crystal & case & functional & remark & O–O bond length [Å] & highest local vibrational mode frequency of the defect (harmonic, frozen host) [1/cm] & average partial charge of that oxygen from Bader analysis [e] \\
\hline
O at an interstitial site in amorphous InGaZnO₄ formed by cooling at 3 K/ps & charge 0, as a peroxide ion, with O bonded to Ga at 1.89 Å, Zn at 2.01 Å, Ga at 2.27 Å, and O bonded to Ga at 1.96 Å, Zn at 2.26 Å & r2SCAN & a learned potential made the glass & 1.512 & 851 & -0.72 \\